r²SCAN gives Ba3Si23 (space group Pm-3n) a number of 5p electrons per barium atom in filled states of 6.0, an occupied Ba 5p band centre relative to E$_F$ of -14.63 eV, a number of 3p electrons per silicon atom in filled states of 2.9 and an occupied Si 3p band centre relative to E$_F$ of -4.57 eV. r²SCAN+rVV10 gives AgSb2TeSe3 (space group R-3m) a number of 4d electrons per silver atom in filled states of 9.8, an occupied Ag 4d band centre relative to E$_F$ of -4.05 eV, a number of 5s electrons per antimony atom in filled states of 1.9, an occupied Sb 5s band centre relative to E$_F$ of -8.65 eV, a number of 5p electrons per antimony atom in filled states of 2.5 and a number of 5s electrons per tellurium atom in filled states of 1.9. r²SCAN predicts that YMg$_2$Au$_4$Zn (space group R$\bar{3}$m) has an average partial charge on yttrium by Bader partitioning of 1.84 e, an average partial charge on magnesium by Bader partitioning of 1.60 e, an average partial charge on gold by Bader partitioning of -1.38 e and an average partial charge on zinc by Bader partitioning of 0.48 e. r²SCAN gives Ba2CaBiO6 (space group Fm-3m) a nearest-neighbour bond length d(Bi–O) of 2.08 Å, a nearest-neighbour bond length d(Ca–O) of 2.25 Å and a nearest-neighbour bond length d(Ba–O) of 3.06 Å. r²SCAN predicts that KCa$_2$ReN$_4$ (space group Pmn2$_1$) has an energy separation between the two highest valence bands of 0.00 eV. r²SCAN+rVV10 gives TlPu$_2$Br$_6$ (space group P$\bar{3}$1m) a theoretical energy band gap of 0.29 eV. r²SCAN+rVV10 gives CsRbB$_2$Br$_8$ (space group P$\bar{3}$) an electron band mass of 0.53 m_e. r²SCAN gives Ca3Au7Sn3 (space group P63/m) a worst-axis resistivity scaling figure of merit ρ$_0$ × λ of 25.0 ×10⁻¹⁶ Ω m². r²SCAN+U predicts that CsNiPdF$_5$ (space group Imma) has a rigidity modulus of 16.5 GPa, a modulus of elasticity of 44.6 GPa, a transverse contraction ratio of 0.35, a ρ of 5.07 g cm⁻³, a B of 41.6 GPa and a universal elastic anisotropy index of 4.2. r²SCAN+U gives BaBe$_2$MnF$_8$ (space group C2/m) an effective density of states in the valence band at room temperature of 1.9e+21 per cm³, a spacing between the uppermost valence band and the next one of like spin of 0.32 eV and an energy separation between the spin-up and spin-down valence-band maxima of 2.68 eV. r²SCAN gives Ta$_7$Al$_6$ (space group R$\bar{3}$m) a heat of formation of -0.25 eV per atom. r²SCAN+U predicts that Mg2TiO2(BO3) (space group Pbam) has a ρ of 3.54 g cm⁻³. r²SCAN gives Sr$_2$Pd$_6$GaP (space group R$\bar{3}$m) (remark: metallic, and in good metals electrons carry most of the heat) a B/G of 3.84, a longitudinal elastic wave velocity (v$_l$) of 4.16 km s⁻¹, a transverse wave speed c$_T$ of 1.83 km s⁻¹, a v$_m$ of 2.06 km s⁻¹, a Debye characteristic temperature of 225 K and a κ$_{min}$ of 0.58 W/mK. r²SCAN gives MnRuPtZn (space group F$\bar{4}$3m) a plasma frequency of 3.40 eV, an rms electron group velocity at E$_F$ of 3.33 ×10⁵ m/s and an interconnect figure of merit ρλ of 15.2 ×10⁻¹⁶ Ω m². r²SCAN+rVV10 gives KLiNpBr$_6$ (space group P$\bar{3}$1c) a heat of formation of -1.75 eV per atom. HSE06 predicts that Na$_2$NiCoF$_8$ (space group Cmmm) has a largest magnitude of the magnetisation integrated over one Co-centred atomic sphere of 3.15 μB, a largest magnitude of the magnetisation integrated over one Ni-centred atomic sphere of 0.88 μB and a largest magnitude of the magnetisation integrated over one F-centred atomic sphere of 0.16 μB.